First-principles data

Formula & Symmetry & Case & Method & Remark & Substitution energy E$_{sub}$ [eV] \\
\hline
C54 TiSi2 & Fddd & Sn substituting for Ti, 1 in 12 & r2SCAN-L & doubtful: it includes the strain energy of another functional's geometry & 4.86 \\
In2GaP3 & Pmm2 & As substituting for P (site 4 of 4), 1 in 12 & vdW-DF-C09 & doubtful: it includes the strain energy of another functional's geometry & 0.05 \\
AlGaZnS$_4$ & I-4 & B at the Zn position, 1 out of 5 & PBEsol+D3(BJ) & doubtful: it includes the strain energy of another functional's geometry & 3.00 \\
Ni$_2$PdCoTe$_6$ & R3 & Mn at the Ni position (next to 1 Pd and 6 Te), 1 out of 6 & r²SCAN & doubtful: it relaxed to a cell whose proportions differ from the given one's by over 8% & -0.35 \\
Co2FeAl & Fm-3m & Sn substituting for Al, 1 in 8 & r²SCAN & - & 1.43 \\
In$_3$Sc$_2$Y$_3$N$_8$ & Cm & Zr at the Sc position (site 2 of 2), 1 out of 4 & PET-OMat-S+D3(BJ) (machine-learned potential) & - & -0.04 \\
Ca3SnF2 & Cmcm & Na substituting for Ca (4-fold site), 1 in 12 & r2SCAN+D3(BJ) & - & 1.45 \\
InGa4As2Sb3 & F222 & Ge substituting for Ga (site 2 of 2), 1 in 12 & LDA & doubtful: it includes the strain energy of another functional's geometry & 1.02 \\